When Si on Hf's site near the interface of monoclinic HfO2(001) on amorphous SiO2 (0.4 Å into monoclinic HfO2 from interface 2, site bonded to 7 O) is calculated with HSE06 (remark: one site in one model; shallow levels aren't counted; includes a wider rearrangement of the stack), the thermodynamically stable charge state at EF = E_VBM of monoclinic HfO2 is 2 e and the stable charge state for a Fermi level at the conduction band bottom of monoclinic HfO2 is -2 e.